First-principles data

r2SCAN gives interstitial nitrogen at an asymmetric 70° grain boundary in hexagonal close-packed ruthenium, boundary planes (10 -6 -4 1)/(8 -6 -2 -9) (stability rank 42 (of 130 sites, from the most stable down) by ML interatomic potential, 0.99 solute atoms per nm² of area) a d_min(N-Ru) of 1.89 angstrom, a Bader charge qB of the N impurity of -1.04 e and a Voronoi volume of the N solute of 9.5 Å3.